First-principles data

We ran r2SCAN+U on CaCoO3 (C2/c, No. 15) and found that its formation energy is -1.88 eV per atom.
When Sr2FeNpO6 (P21/c, No. 14) is calculated with r2SCAN+U shifted to the HSE06 gap, the theoretical E_onset − Eg is 0.58 eV, the photon energy hν at the 10 per micron onset of direct absorption is 2.52 eV, the coefficient of direct absorption for 589 nm light is 0.00 per μm and the ideal solar cell efficiency for a 0.5 μm thick absorber with direct absorption only is 9.1 %.
When Na3Np2TiS6 (C2/m) is calculated with r2SCAN meta-GGA, the neptunium site moment is 3.58 μ_B and the titanium site moment is 0.94 μ_B.
When Y3CoGa3Sn2 (P-62m) is calculated with r2SCAN meta-GGA, the cobalt site moment is 0.90 μ_B.
In experiments on PbNb2O6 (changbaiite, R3m), the refractive index is 2.476 (at 589 nm, along c). When PbNb2O6 (R3, No. 146) is calculated with r2SCAN shifted to the HSE06 gap, the long-wavelength refractive index is 2.28, the clamped-ion dielectric permittivity ε(∞) is 5.18, the refractive index n (λ = 589 nm) is 2.35, the optical birefringence (λ → ∞) is 0.062, the Δn at 589 nm is 0.067 and the Abbe number Vd is 22.
When Heusler Fe2CrAl is calculated with r2SCAN meta-GGA, the λ_dip (reflectance) is 530 nm and the R_min at the reflectivity dip is 54 %.
We ran r2SCAN meta-GGA on Co2IrPd (P4/mmm, No. 123) and found that its imaginary part of the dielectric constant due to interband transitions at 0.5 eV is 61, its imaginary part of the dielectric constant due to interband transitions at 0.75 eV is 64, its imaginary part of the dielectric constant due to interband transitions at 1 eV is 59, its imaginary part of the dielectric constant due to interband transitions at 1.25 eV is 47, its imaginary part of the dielectric constant due to interband transitions at 1.5 eV is 37 and its imaginary part of the dielectric constant due to interband transitions at 2 eV is 25.
When K3Y3ZrS8 (R-3m) is calculated with r2SCAN+rVV10, the electron effective mass m* is 0.79 m₀.
We ran r2SCAN meta-GGA on Sr2NiRuIn4 (Amm2, No. 38) and found that its elastic constant C44 is 27.7 GPa, its elastic constant C55 is 28.8 GPa and its elastic constant C66 is 51.7 GPa.
When CaYS2 (P4/mmm, No. 123) is calculated with r2SCAN meta-GGA, the per-atom electron population of the occupied Y(4d) states is 2.2, the per-atom electron population of the occupied S(3p) states is 5.0 and the barycentre of the filled part of the S 3p band referenced to the Fermi energy is -5.12 eV.
When TiMn4Pt15 (P4/mmm, No. 123) is calculated with r2SCAN meta-GGA, the absolute local spin moment on Mn including SOC is 4.07 μ_B and the total spin magnetization with SOC is 18.33 μB per formula unit.
When Ti3NbIn2 (Cmmm) is calculated with r2SCAN meta-GGA, the Fermi-level DOS projected onto Ti 3d orbitals (per eV per Ti atom) is 0.84, the Fermi-level DOS projected onto Nb 4d orbitals (per eV per Nb atom) is 0.41, the Fermi-level DOS projected onto In 5s orbitals (per eV per In atom) is 0.008 and the Fermi-level DOS projected onto In 5p orbitals (per eV per In atom) is 0.12.
We ran r2SCAN meta-GGA on Ta6Mo (C2/m, No. 12) and found that its Fermi-level DOS projected onto Ta 5d orbitals (per eV per Ta atom) is 0.92 and its Fermi-level DOS projected onto Mo 4d orbitals (per eV per Mo atom) is 0.62.
We ran r2SCAN meta-GGA on Y3Pd4Sn4 (Immm, No. 71) and found that its ε1 at 633 nm is 4.7 and its optical dielectric constant (imaginary part, 633 nm) is 17.
We ran r2SCAN+rVV10 on RbLi2Br2Cl (Cmcm, No. 63) and found that its Li NQCC (absolute value) is 0.055 MHz, its highest ν_NQR(Li) is 0.029 MHz, its electric field gradient (EFG) Vzz at bromine nuclei is -2.56 ×10²¹ V/m², its η of the EFG at Br is 0.36, its Br NQCC (absolute value) is 19.1 MHz and its highest ν_NQR(Br) is 9.75 MHz.
We ran r2SCAN meta-GGA on YPd15Sn4 (P4/mmm, No. 123) and found that its per-atom electron population of the occupied Sn(5p) states is 2.4 and its barycentre of the filled part of the Sn 5p band referenced to the Fermi energy is -4.31 eV.